Simulation summary

[LAK] W2S3Se (space group P3m1), vanadium substitutional on tungsten (site 2 of 4), 8.33% V-doped (remark: doubtful): net spin moment of the cell = 0.164 μB, largest spin moment on one atom = 0.103 μB
[LDA] Al2CoO4 spinel, neutral oxygen vacancy, 28-atom host supercell: net spin moment of the cell = 0.063 μB, largest spin moment on one atom = 2.423 μB
[PBEsol+U] ZnGaInO4 (space group R3m), neutral fluorine interstitial, 28-atom host supercell (remark: doubtful): net spin moment of the cell = 0.001 μB, largest spin moment on one atom = 0.001 μB
[PBEsol] tetragonal HfO2, scandium substitutional on hafnium, 12.5% Sc-doped (remark: doubtful: the moment doesn't fit the electron count, so bands are partly filled on this k-mesh): net spin moment of the cell = 0.838 μB, largest spin moment on one atom = 0.056 μB
[PBEsol] diamond (C), neutral hydrogen interstitial, 54-atom host supercell (remark: doubtful): net spin moment of the cell = 0.481 μB, largest spin moment on one atom = 0.059 μB
[rVV10] CrO3 (space group Ama2), neutral O vacancy (site 2 of 3), 32-atom cell: net spin moment of the cell = 2 μB, largest spin moment on one atom = 0.678 μB
[PBEsol] Cr2ZnO4 (space group I4_1/amd), nitrogen substitutional on oxygen, site fraction 1/16: net spin moment of the cell = 0.999 μB, largest spin moment on one atom = 2.973 μB
[LDA] AlGa3P2As2 (space group Pmm2), cadmium substitutional on gallium (site 1 of 3), 8.33% Cd-doped (remark: doubtful): net spin moment of the cell = 0.003 μB, largest spin moment on one atom = 0.000 μB